Calculated properties

Task: estimate the r2SCAN + SOC result for tetragonal FeNi2InN (#123).
Answer: In orbital magnetic moment (spin quantization axis along a) -0.001 μ_B

Q: What does r2SCAN + SOC give for monoclinic VMoMn4 (#5)?
A: The μ_orb of V (spins ∥ [1 0 −0.18]) is -0.024 μ_B.

Q: What does r2SCAN + SOC give for orthorhombic Zr3Co2Ir (#65)?
A: The orbital magnetic moment of iridium with spins along c is 0.022 μ_B and the Ir orbital magnetic moment (spin quantization axis along a) is 0.020 μ_B.

Task: estimate the r2SCAN + SOC result for tetragonal WFe5Al2 (#139).
Answer: μ_orb of Al (spins ∥ [0 1 0.17]) -0.003 μ_B and Al orbital magnetic moment (spin quantization axis along a) -0.001 μ_B

Task: estimate the r2SCAN + SOC result for SrFeZnP (P4/nmm).
Answer: Fe orbital moment for magnetization along [1 −1 0] 0.057 μ_B and orbital magnetic moment of iron with spins along c 0.050 μ_B

Task: estimate the r2SCAN + SOC result for SrFeIO6 (P312).
Answer: μ_orb of Fe (spins ∥ [−0.02 0 1]) 0.016 μ_B and μ_orb of Fe (spins ∥ [1 0 0.02]) 0.015 μ_B

Q: What does r2SCAN + SOC give for rhombohedral Ta2CrCo3 (#166)?
A: The Ta orbital magnetic moment (spin quantization axis along a) is -0.023 μ_B.

Q: What does r2SCAN + SOC give for orthorhombic Ti3Co4Ge4 (#71)?
A: The μ_orb of Co (spins ∥ [0 0.86 1]) is 0.043 μ_B and the μ_orb of Co (spins ∥ [0 1 −0.23]) is 0.046 μ_B.

Q: What does r2SCAN + SOC give for Co4Ir (Imma)?
A: The orbital magnetic moment of iridium with spins along c is 0.114 μ_B and the Ir orbital magnetic moment (spin quantization axis along a) is 0.111 μ_B.

Task: estimate the r2SCAN + SOC result for hexagonal MnPtAl (#194).
Answer: orbital magnetic moment of manganese with spins along c 0.025 μ_B, orbital magnetic moment of platinum with spins along c 0.037 μ_B, orbital magnetic moment of aluminum with spins along c -0.002 μ_B, Mn orbital magnetic moment (spin quantization axis along a) 0.004 μ_B, Pt orbital magnetic moment (spin quantization axis along a) 0.033 μ_B and Al orbital magnetic moment (spin quantization axis along a) -0.002 μ_B

Task: estimate the r2SCAN + SOC result for hexagonal Hf6MnSn2 (#189).
Answer: orbital magnetic moment of manganese with spins along c -0.037 μ_B

Task: estimate the r2SCAN + SOC result for tetragonal YNi4Pt8 (#139).
Answer: orbital magnetic moment of yttrium with spins along c -0.008 μ_B, orbital magnetic moment of nickel with spins along c -0.014 μ_B, Y orbital magnetic moment (spin quantization axis along a) -0.005 μ_B and Ni orbital magnetic moment (spin quantization axis along a) 0.014 μ_B

Q: What does r2SCAN + SOC give for monoclinic C2H12Fe2N2O10P2 (#14)?
A: The μ_orb of Fe (spins ∥ [1 0 −0.01]) is 0.015 μ_B and the orbital magnetic moment of iron with spins along the b axis is 0.016 μ_B.

Task: estimate the r2SCAN + SOC result for tetragonal Nb5W4Mn (#123).
Answer: Mn orbital magnetic moment (spin quantization axis along a) 0.020 μ_B

Task: estimate the r2SCAN + SOC result for tetragonal CoRh4CuGa2 (#123).
Answer: orbital magnetic moment of rhodium with spins along c 0.021 μ_B, Co orbital moment for magnetization along [110] 0.089 μ_B, Rh orbital moment for magnetization along [110] 0.020 μ_B and Cu orbital moment for magnetization along [110] 0.001 μ_B

Q: What does r2SCAN + SOC give for tetragonal ScMn2B2 (#139)?
A: The orbital magnetic moment of manganese with spins along c is 0.008 μ_B and the Mn orbital magnetic moment (spin quantization axis along a) is 0.006 μ_B.

Q: What does r2SCAN + SOC give for orthorhombic MnPd2Au5 (#55)?
A: The orbital magnetic moment of manganese with spins along c is 0.011 μ_B and the Mn orbital magnetic moment (spin quantization axis along a) is 0.015 μ_B.

Task: estimate the r2SCAN + SOC result for tetragonal YCo2GeP (#107).
Answer: orbital magnetic moment of yttrium with spins along c -0.004 μ_B, Y orbital magnetic moment (spin quantization axis along a) -0.006 μ_B and Co orbital magnetic moment (spin quantization axis along a) 0.022 μ_B

Task: estimate the r2SCAN + SOC result for Mn6RuRh (P4/mmm).
Answer: orbital magnetic moment of ruthenium with spins along c 0.005 μ_B, orbital magnetic moment of rhodium with spins along c 0.023 μ_B, Ru orbital magnetic moment (spin quantization axis along a) 0.004 μ_B and Rh orbital magnetic moment (spin quantization axis along a) 0.014 μ_B

Q: What does r2SCAN + SOC give for tetragonal YFePd6 (#123)?
A: The orbital magnetic moment of yttrium with spins along c is 0.003 μ_B, the orbital magnetic moment of iron with spins along c is 0.062 μ_B and the Y orbital magnetic moment (spin quantization axis along a) is 0.000 μ_B.

Task: estimate the r2SCAN + SOC result for trigonal CrV2Se4S2 (#156).
Answer: Cr orbital magnetic moment (spin quantization axis along a) -0.011 μ_B

Task: estimate the r2SCAN + SOC result for tetragonal CaCrMnC2 (#119).
Answer: orbital magnetic moment of chromium with spins along c 0.014 μ_B, orbital magnetic moment of manganese with spins along c 0.018 μ_B and Mn orbital magnetic moment (spin quantization axis along a) 0.006 μ_B

Task: estimate the r2SCAN + SOC result for MgMnRh2 (P4/mmm).
Answer: orbital magnetic moment of manganese with spins along c 0.022 μ_B, orbital magnetic moment of rhodium with spins along c 0.002 μ_B, orbital magnetic moment of manganese with spins along the b axis 0.020 μ_B and orbital magnetic moment of rhodium with spins along the b axis -0.004 μ_B

Task: estimate the r2SCAN + SOC result for trigonal MnRh3In2 (#164).
Answer: orbital magnetic moment of manganese with spins along c 0.019 μ_B and Mn orbital magnetic moment (spin quantization axis along a) 0.018 μ_B